DFT results

ordered Mg₀.₅Zn₀.₅Se [P3m1], (11-20) facet, thickness t = 4.1 Å by HSE06@PBE -> electron affinity (EA) 3.1 eV
ordered Ga₀.₂Al₀.₈As [Cm], (0 1 0) facet, thickness t = 4.0 Å by r²SCAN -> electron affinity (EA) 3.6 eV